{"compound": "Ti3Pt deposited on Ge(110)", "method": "r2SCAN with HSE06 band edges", "remark": "this method failed its lab check", "n-type Schottky barrier [eV]": 0.60, "p-type Schottky barrier [eV]": 0.06}